With DFT-HSE06, we obtain for the (101) surface of ThAsS (P4/nmm) (10.7 Å film) a work function of 3.92 eV.

With DFT-r2SCAN, we obtain for a (10-10) slab of B8 AlP (slab thickness = 18.6 Å) a mean distance to the nearest neighbour of 2.490 Å, a distance between the film's outermost nuclei of 17.77 Å and a shortest distance between two atoms of 2.439 Å.

Calculations on a (10-11) slab of In2Te3 (No. 167) (slab thickness = 9.2 Å) with PET-MAD-S 1.6 (machine-learned potential) yield a surface energy of -0.02 J/m².

With DFT-PBEsol, we obtain for Ag substituting for Si in HfGe2SiO8 (Pm) (1 in 4) a calculated widest gap near the Fermi level of 1.373 eV and a calculated gap between filled and empty levels of 0.293 eV.